Task: estimate the DFT-HSE06 result for Pd substituting for Hf in monoclinic HfO2 (charge -1, spin 1/2, about C1 symmetry, nucleus: O with 2 Hf at 1.99 to 2.06 Å and 1 Pd at 2.22 Å, 2.22 Å from the atom with the most spin).
Answer: l = 1 component of the spin population in the atom's PAW sphere 0.108 electrons